Simulation summary

Compound; Space group; Case; Functional; Density of states within about 0.2 eV of the Fermi level [states/eV per atom]
Mg5TiIr6; Immm; (001) surface, 6.5 Å film; hybrid DFT (HSE06); 0.512